Computed values

We ran transition-state theory on rev-vdW-DF2//r2SCAN+rVV10 on the reaction O-[C2H6ClSi]* + MoO2Cl2 → O-MoOCl2(O[C2H6ClSi])* at a full inhibitor layer of dichlorodimethylsilane (bound by SiMe2Cl2 + H* → SiC2H6Cl* + HCl; 2.8 per nm²) on a-SiO2 (4.1 OH/nm²) (1.45 nm² cell, gas at 10 Pa) (remark: not checked against measurements; one patch of a glass that a learned potential made; the product can fall back, so it assumes a further step that takes 1 s; the slab has a lower form; with estimated vibrations) and found that its log10 of the net rate per site in s⁻¹, ignoring competing reactions (250 °C) is -13.4, its log10 of the net rate per site in s⁻¹, ignoring competing reactions (400 °C) is -12.1 and its log10 of the net rate per site in s⁻¹, ignoring competing reactions (550 °C) is -12.4. We ran r2SCAN+rVV10//rev-vdW-DF2 on the elementary step PF3* → PF2* + F* at the Al/Co-terminated (110) surface of CoAl (remark: the same calculation in rev-vdW-DF2 missed its lab check; the slab's lower magnetic state isn't used) and found that its activation barrier from the adsorbed reactant is 1.00 eV and its energy of the transition state relative to the gas-phase reactant is -1.37 eV. When the point defect P_Si in β-silicon nitride is calculated with r2SCAN with HSE06 band edges (remark: an unsure finite-size correction; the host's gap may be too narrow; this method missed its lab check), the transition level above valence band (-1/-3) is 5.04 eV and the transition level below conduction band (-1/-3) is 0.73 eV. When Co(CH2CHCH) adsorbed on Co(0001) is calculated with rev-vdW-DF2, the net Bader charge on the adsorbate is -0.55 e, the work function change on adsorption (one adsorbate per 0.85 nm²) is -0.97 eV and the highest harmonic wavenumber of the adsorbate is 3025 cm-1. When a Hf atom (in C6H18HfN3; bonded to 3 N, and to Ge of the surface) of the adsorbed product of the step Ge-H* + Hf(NMe2)4 → Ge-Hf(NMe2)3* + HNMe2 on Ge(100)-(2×1) with two H atoms per dimer, one at each end (coverage 0.78 per nm²) is calculated with PBEsol ΔSCF on r2SCAN+rVV10 geometries (remark: its lab check passed, but had no case like this; its calibration, in a metal, may not carry over; the product may have lower forms; less sure, as electrons probably drifted into a level that the hole pulls down; less sure for a transition metal in a compound), the core-level Hf 4f7/2 binding energy (from the vacuum level of the adsorbate-free surface, calibrated to one measured line) is 19.77 eV. When the reaction Ru(tmm)(CO)3 → Ru(tmm)(CO)2* + CO* (Ru(tmm)(CO)3 = tricarbonyl(trimethylenemethane)ruthenium) at a full inhibitor layer of benzenethiol (bound by PhSH → C6H5S* + ½ H2; 5.4 per nm²), less one molecule per cell, on bare (111) face of copper (1.48 nm² cell) is calculated with r2SCAN+rVV10 (remark: the inhibitors move aside, over an unknown barrier), the Bader charge of the reacting Cu atom at the transition state is 0.13 e, the Bader charge of the reacting Ru atom at the transition state is 0.73 e and the Bader charge of the reacting C atom at the transition state is 0.69 e. When a Ga atom (neighbours O at 1.89, 1.94, 1.97 and 1.99 Å; H at 1.64 Å; nearest metal In at 2.97 Å; 1.64 Å from the defect) at an O vacancy holding one H (charge 0; as H on metal; the missing O was bonded to 2 In, 1 Ga and 1 Zn; nearest metals Ga at 2.1 Å, In at 2.2 Å, Zn at 2.3 Å, In at 2.3 Å and Zn at 3.3 Å) in amorphous InGaZnO4 is calculated with HSE06 on r2SCAN geometries (remark: not checked against measurements; a learned potential made the glass; the structure isn't a minimum in HSE06; it may ionize in a larger cell; this method's Ga and In couplings were 30 to 70% too small in two measured radicals; the isotropic part lacks core polarization; this form is never the stable one in HSE06), the isotropic ⁶⁹Ga hyperfine coupling is 182 MHz, the principal ⁶⁹Ga hyperfine value (smallest in size) is 173 MHz, the principal ⁶⁹Ga hyperfine value (middle in size) is 174 MHz and the principal ⁶⁹Ga hyperfine value (largest in size) is 200 MHz. We ran r2SCAN-D4//ωB97X-D3(BJ) on the gas-phase dissociation ZrFCl3 → ZrFCl2 + Cl (remark: not checked against measurements) and found that its bond dissociation energy at 0 K is 4.99 eV. We ran HSE on a nearest-neighbor N_O–V_O pair in HZO (space group Pc, #7) (polar orthorhombic phase, Hf and Zr in alternate (001) planes, charge 0, spin 1/2, on the O site with 1 Hf and 2 Zr at a mean 2.11 Å and the O site with 2 Hf and 2 Zr at a mean 2.19 Å, about C1 symmetry, nucleus: N with 2 Zr at 2.07 to 2.23 Å and 2 Hf at 2.13 to 2.15 Å, part of the defect, 4.47 Å from the atom with the most spin) (remark: the sign means little, as η is near 1) and found that its quadrupole coupling eQVzz/h of ¹⁴N is -0.67 MHz and its field-gradient asymmetry η is 0.98. When the gas-phase dissociative ionization e⁻ + AuF2 → AuF⁺ + F + 2 e⁻ is calculated with PBE0-D3(BJ)//ωB97X-D3(BJ) (remark: not checked against measurements), the thermochemical threshold energy at 0 K is 13.92 eV. When gaseous ZrMeCl2 (name: dichloro(methyl)zirconium) is calculated with ωB97X-D3(BJ), the Hirshfeld charge on the Zr atom is 0.61 e, the Hirshfeld charge on the methyl ligand is -0.18 e, the Hirshfeld charge on each Cl atom is -0.22 e, the Hirshfeld spin population on the Zr atom is 0.95, the Hirshfeld spin population on the methyl ligand is 0.02 and the Hirshfeld spin population on each Cl atom is 0.01. We ran DD-RSH-CAM on the point defect Cr_Al in Al7N8Sc (space group Cm, #8) (an ordered alloy, on the 2a site with 4 N neighbours at a mean 1.91 Å) (remark: this method missed its lab check on levels) and found that its zero phonon line (electron capture at charge +1) is 3.66 eV, its relaxation energy (electron capture at charge +1) is 1.02 eV, its mean phonon energy (electron capture at charge +1) is 93 meV, its lower bound on the Huang Rhys factor (electron capture at charge +1) is 11.1, its classical barrier to nonradiative capture (electron capture at charge +1) is 1.70 eV and its emission peak if radiative (electron capture at charge +1) is 2.64 eV. We ran PBE0-D3(BJ)//ωB97X-D3(BJ) on the gas-phase DI channel e⁻ + ZnHI → 2e⁻ + ZnH⁺ + I (remark: not checked against measurements) and found that its thermochemical threshold energy at 0 K is 11.33 eV. We ran detailed balance with unit sticking on r2SCAN+rVV10//rev-vdW-DF2 on CH2F2 on the (211) surface of iridium (remark: the same calculation in rev-vdW-DF2 missed its lab check on binding energies) and found that its log10 of the desorption rate constant in s⁻¹ (200 °C) is 11.0, its log10 of the desorption rate constant in s⁻¹ (300 °C) is 11.6 and its log10 of the desorption rate constant in s⁻¹ (400 °C) is 11.9. We ran LAK on r2SCAN geometries on a Zn atom (bonded to 4 O; to 5 O without the defect; 2.39 Å from the defect) at an O vacancy (charge +2; the missing O was bonded to 2 In and 2 Zn; nearest metals Zn at 2.4 Å, In at 2.4 Å, In at 2.4 Å, Zn at 2.9 Å and Zn at 3.4 Å) in a-InGaZnO (In:Ga:Zn = 1:1:4) (remark: such values missed their lab check; a learned potential made the glass) and found that its quadrupole coupling C_Q of ⁶⁷Zn is 15.6 MHz. When the hop of a host Ni atom into an adjacent Ni vacancy in Al3Ni5 (space group Cmmm, #65) (2.47 Å jump with fractional vector 0.25, 0.25, 0, from the 2a Ni site to the 4e Ni site, with the a axis shorter than b) is calculated with PBEsol + a wind-force scattering model (remark: the same calculation in r2SCAN missed its lab check; its sign is often wrong in transition metals), the electron-wind coefficient K, the wind's effective charge times the resistivity (negative if pushed along the electron flow) (current along the jump) is -209 μΩ cm. We ran r2SCAN-D4//PBE0-D3(BJ) on the gas-phase reaction ZnCl(O2CH) → ZnCl + O2CH (remark: not checked against measurements) and found that its bond dissociation enthalpy at 298 K is 387.8 kJ/mol. We ran optB88-vdW//rev-vdW-DF2 on the reaction cyclo[C(CH(CH3)2)CH2CH2CH(CH3)CH2CH2]* → cyclo[C(CH(CH3)2)CH2CH2CH(CH3)CH2CH]* + H* on Ru(10-15) (remark: the same calculation in rev-vdW-DF2 missed its lab check) and found that its activation barrier from the adsorbed reactant is 0.13 eV. We ran rev-vdW-DF2 on Ni/Si-terminated NiSi(111) with adsorbed CH3CH2NHCH3 and found that its zero-point energy change on adsorption is 0.08 eV, its net Bader charge on the adsorbate is -0.03 e, its work function change on adsorption (one adsorbate per 1.16 nm²) is -1.21 eV and its highest harmonic wavenumber of the adsorbate is 3169 cm-1. When the [Ru(OH)3(H2O)3]⁺(aq)/[Ru(OH)3(H2O)3](aq) half-cell is calculated with ωB97M-V/SMD//B3LYP-D4 with no outer waters and a literature proton hydration energy (remark: this method missed its lab check; the method's mean absolute error on like measurements is 0.49 V), the standard reduction potential vs SHE is 0.74 V. We ran rev-vdW-DF2 on CO on CO-precovered Mo(110) (precoverage 7.1 nm⁻²) (1.12 nm² cell) and found that its net Bader charge on the adsorbate is -0.63 e, its work function change on adsorption is -0.06 eV and its highest harmonic wavenumber of the adsorbate is 1722 cm-1. We ran ωB97X-D3(BJ) on gaseous Si(OMe)(OEt)⁺ (doublet, cation of: ethoxo(methoxo)silicon) and found that its Hirshfeld charge on the Si atom is 0.76 e, its Hirshfeld charge on the methoxo ligand is 0.10 e, its Hirshfeld charge on the ethoxo ligand is 0.14 e, its Hirshfeld spin population on the Si atom is 0.70, its Hirshfeld spin population on the methoxo ligand is 0.14 and its Hirshfeld spin population on the ethoxo ligand is 0.16. When a Zn atom (bonded to 4 O; 3.54 Å from the defect) at an O vacancy (charge 0; the missing O was bonded to 2 In and 1 Zn; nearest metals In at 1.7 Å, Zn at 1.7 Å, In at 1.8 Å, Zn at 3.4 Å and Zn at 3.5 Å) in amorphous In-Zn oxide (In:Zn = 1:1) is calculated with HSE06 on r2SCAN geometries (remark: such values missed their lab check; a learned potential made the glass), the quadrupole coupling C_Q of ⁶⁷Zn is 22.8 MHz. When a single Mo adatom on one layer of pseudomorphic Co on Rh(111) is calculated with r2SCAN+rVV10 (remark: this method missed its lab check on metal adatoms; the adatom is metastable, as it's lower once it enters or rearranges the surface; it's partly embedded in the top layer; the added element's arrangement is assumed), the adsorption energy from the free atom (negative if bound) is -4.298 eV.